First-principles data

Task: estimate the GGA-PBEsol result for Ag2Au3Sn (C2).
Answer: mean atomic volume 17.7 Å³ per atom